{"formula": "the reaction CH3CH(CH3)OH* → CH3CH(CH3)O* + H* on Ru(0001) precovered with 2.9 CH2CHCH2 per nm²", "case": "1.02 nm² cell", "xc": "rev-vdW-DF2", "remark": "this method missed its lab check on clean surfaces' barriers; any barrier to entering the layer is left out", "transition-state energy referenced to the vapor-phase reactant [eV]": -0.22}
{"formula": "reaction Ir(C2H4)2(acac)* → Ir(C2H4)(acac)* + C2H4* on Ir(111) precovered with 7.4 O per nm²", "case": "1.61 nm² cell, acac: acetylacetonate", "xc": "rev-vdW-DF2", "remark": "this method missed its lab check on clean surfaces' barriers; any barrier to entering the layer is left out", "transition-state energy referenced to the vapor-phase reactant [eV]": -0.58}
{"formula": "HCHO* → HCO* + H* on Mo(110) precovered with 2.7 CH₂CHCH₂/nm²", "case": "1.12 nm² cell", "xc": "rev-vdW-DF2", "remark": "this method missed its lab check on clean surfaces' barriers; any barrier to entering the layer is left out", "transition-state energy referenced to the vapor-phase reactant [eV]": -1.74}